First-principles data

monoclinic ordered Ba<sub>0.5</sub>Sr<sub>0.25</sub>Ca<sub>0.25</sub>S (P2/m); HSE06 (remark: doubtful: it includes the strain energy of another functional's geometry); E<sub>form</sub>: -2.3 eV atom⁻¹
hexagonal CsTbS<sub>2</sub> (P6<sub>3</sub>/mmc); rMS-RPBEl (remark: doubtful: it includes the strain energy of another functional's geometry); E<sub>form</sub>: -1.8 eV atom⁻¹
cubic ZrPtCuAl (F-43m); MACE-MPA-0 (machine-learned potential); E<sub>form</sub>: -0.7 eV atom⁻¹
trigonal Sc<sub>3</sub>Zn<sub>2</sub>Al (P-3m1); r²SCAN; E<sub>form</sub>: -0.4 eV atom⁻¹